| formula | system | theory | remark | result |
|---|---|---|---|---|
| aqueous cleavage of the Si-O bond of Si(OH)3-OSiH3 (a cluster model of SiO2) by water (helped by acetic acid) | associative pathway, 3 additional explicit waters, etchant concentration 1 mol/L | ωB97M-V/C-PCM//B3LYP-D4 | this method missed its lab check | Gibbs free energy barrier at 25 °C (largest rise from the reactants or any preceding minimum) 88.2 kJ mol⁻¹; log10 of the Eyring rate constant per bond (s⁻¹) at 25 °C and 1 M etchant -2.7 |
| aqueous wet-etch step in which HF breaks the Ge-H bond of GeH(GeH$_3$)$_2$-H (a cluster model for germanium) | direct mechanism with no adduct intermediate, 2 additional explicit waters, etchant concentration 1 mol/L | PBE0-D3(BJ)/SMD//B3LYP-D4 | this method missed its lab check; ωB97M-V's barriers for Ge and SiGe are far above those from measured etch rates | Gibbs free energy barrier at 25 °C (largest rise from the reactants or any preceding minimum) 147.2 kJ mol⁻¹; log10 of the Eyring rate constant per bond (s⁻¹) at 25 °C and 1 M etchant -13.0 |
| aqueous cleavage of the Si-O bond of Si(OSi(OH)3)(OH)2-OSi(OH)3 (a cluster model of SiO2) by OH⁻ | associative pathway, 3 additional explicit waters, etchant concentration 1 mol/L | ωB97M-V/SMD//B3LYP-D4 | this method missed its lab check | Gibbs free energy barrier at 25 °C (largest rise from the reactants or any preceding minimum) 50.9 kJ mol⁻¹; log10 of the Eyring rate constant per bond (s⁻¹) at 25 °C and 1 M etchant 3.9 |
| cleavage of the Ge–H bond in GeF$_3$-H by aqueous HF | 3 additional explicit water molecules, 1 M etchant, associative pathway, not the lowest path found | r2SCAN-D4/SMD//B3LYP-D4 | this method missed its lab check; rough, as a constrained structure stands in for a saddle; ωB97M-V's barriers for Ge and SiGe are far above those from measured etch rates | Gibbs free energy barrier at 25 °C (largest rise from the reactants or any preceding minimum) 74.9 kJ mol⁻¹ |
| HF$_2$⁻-induced Si–N scission of Si(NHSiH$_3$)(OSiH$_3$)(OH)-NHSiH$_3$ (SiON cluster model) in water | associative pathway, 3 additional explicit waters, etchant concentration 1 mol/L | PBE0-D3(BJ)/SMD//B3LYP-D4 | this method missed its lab check; ωB97M-V's Si-N barriers are far below those from measured etch rates | Gibbs free energy barrier at 25 °C (largest rise from the reactants or any preceding minimum) 50.1 kJ mol⁻¹; log10 of the Eyring rate constant per bond (s⁻¹) at 25 °C and 1 M etchant 4.0 |
| the aqueous oxidation of the Si-H bond of SiH(SiH3)2-H (a cluster model of silicon) by H2O2 with NH3 | 3 further explicit waters, etchant at 1 mol/L, its parts already together, an alternative to the lowest path found, one-step oxidation | ωB97M-V/C-PCM//B3LYP-D4 | this method missed its lab check | Gibbs free energy barrier at 25 °C (largest rise from the reactants or any preceding minimum) 123.3 kJ mol⁻¹ |
| aqueous Si-O scission with OH⁻ as the etching species (SiF$_3$-OSiH$_3$ cluster for SiO$_2$) | associative pathway, 3 additional explicit waters, etchant concentration 1 mol/L | PBE0-D3(BJ)/SMD//B3LYP-D4 | this method missed its lab check | Gibbs free energy barrier at 25 °C (largest rise from the reactants or any preceding minimum) 64.2 kJ mol⁻¹; log10 of the Eyring rate constant per bond (s⁻¹) at 25 °C and 1 M etchant 1.5 |
| the aqueous cleavage of the Si-Si bond of Si(SiH3)(OH)2-SiH3 (a cluster model of silicon) by NH3 | 3 further explicit waters, etchant at 1 mol/L, associative path | PBE0-D3(BJ)/SMD//B3LYP-D4 | this method missed its lab check | Gibbs free energy barrier at 25 °C (largest rise from the reactants or any preceding minimum) 88.8 kJ mol⁻¹; log10 of the Eyring rate constant per bond (s⁻¹) at 25 °C and 1 M etchant -2.8 |
| hydrolysis of the Ge–O bond of GeF$_3$-OSiH$_3$ (a cluster model of SiGe oxide) in aqueous solution | +3 explicit H2O, pure H2O, associative, not the lowest path found | ωB97M-V/SMD//B3LYP-D4 | this method missed its lab check; rough, as a constrained structure stands in for a saddle | Gibbs free energy barrier at 25 °C (largest rise from the reactants or any preceding minimum) 51.1 kJ mol⁻¹ |
| aqueous cleavage of the In-O bond of In(OH)2(H2O)-OZn(OH)(H2O)2 (a cluster model of an oxide of In, Ga, Zn or Sn, such as IGZO or ITO) by H3PO4 | alternative path (not the lowest found) with the incoming ligand adding to the metal first, 3 extra explicit waters, 1 M etchant | ωB97M-V/SMD//B3LYP-D4 | this method missed its lab check; the vibrations don't confirm a saddle; the metal has fewer neighbors than in many solids, so may react far more easily than its film; the metal may hold too few waters; ωB97M-V's barriers on metals are below measured ones; forms with a further bridge, which can be much lower, were left out | Gibbs free energy barrier at 25 °C (largest rise from the reactants or any preceding minimum) 27.4 kJ mol⁻¹ |
| the aqueous cleavage of the Si-Si bond of Si(OSiH3)(SiH3)(OH)-SiH3 (a cluster model of silicon with oxygen) by F⁻ | 3 further explicit waters, etchant at 1 mol/L, associative path | ωB97M-V/SMD//B3LYP-D4 | this method missed its lab check | Gibbs free energy barrier at 25 °C (largest rise from the reactants or any preceding minimum) 48.5 kJ mol⁻¹; log10 of the Eyring rate constant per bond (s⁻¹) at 25 °C and 1 M etchant 4.3; Eyring log(k$_2$/M⁻¹ s⁻¹) per bond at 25 °C and infinite dilution 4.3 |
| aqueous-phase Si–N bond cleavage by H2O in the silicon nitride model cluster Si(NH2)3-NHSi(OH)3 | 3 additional explicit water molecules, pure water, associative pathway, not the lowest one found | ωB97M-V/C-PCM//B3LYP-D4 | this method missed its lab check; ωB97M-V's Si-N barriers are far below those from measured etch rates | Gibbs free energy barrier at 25 °C (largest rise from the reactants or any preceding minimum) 60.5 kJ mol⁻¹ |
| the aqueous cleavage of the Si-N bond of SiF3-NHSi(OH)3 (a cluster model of silicon nitride) by HF2⁻ | 3 further explicit waters, etchant at 1 mol/L, associative path | ωB97M-V/C-PCM//B3LYP-D4 | this method missed its lab check; ωB97M-V's Si-N barriers are far below those from measured etch rates | Gibbs free energy barrier at 25 °C (largest rise from the reactants or any preceding minimum) 29.7 kJ mol⁻¹; log10 of the Eyring rate constant per bond (s⁻¹) at 25 °C and 1 M etchant 7.6 |
| aqueous cleavage of the B-N bond of B(OH)2-NHB(NH2)2 (a cluster model of boron nitride) by acid hydrolysis with H3O⁺ | associative pathway, 3 additional explicit waters, etchant concentration 1 mol/L | ωB97M-V/C-PCM//B3LYP-D4 | this method missed its lab check | Gibbs free energy barrier at 25 °C (largest rise from the reactants or any preceding minimum) 41.9 kJ mol⁻¹; log10 of the Eyring rate constant per bond (s⁻¹) at 25 °C and 1 M etchant 5.5 |
| aqueous cleavage of the Sn-O bond of Sn(OH)3-OZn(OH)(H2O)2 (a cluster model of an oxide of In, Ga, Zn or Sn, such as IGZO or ITO) by H3PO4 | extra explicit waters: 3, etchant: 1 M, path: new group binds to the metal first | ωB97M-V/C-PCM//B3LYP-D4 | this method missed its lab check; the metal has fewer neighbors than in many solids, so may react far more easily than its film; the metal may hold too few waters; ωB97M-V's barriers on metals are below measured ones; forms with a further bridge, which can be much lower, were left out | activation free energy at 25 °C (largest rise from the reactants or any earlier minimum, on or off the pathway) 81.5 kJ mol⁻¹; log10 of the Eyring rate constant per bond (s⁻¹) at 25 °C and 1 M etchant -1.5 |
| aqueous cleavage of the Si-N bond of Si(NH2)3-NH2 (a cluster model of silicon nitride) by NH2OH (by its O) | 3 additional explicit water molecules, 1 M etchant, associative pathway, not the lowest path found | LC-ωPBE-D3(BJ)/SMD//B3LYP-D4 | this method missed its lab check; ωB97M-V's Si-N barriers are far below those from measured etch rates | Gibbs free energy barrier at 25 °C (largest rise from the reactants or any preceding minimum) 65.1 kJ mol⁻¹ |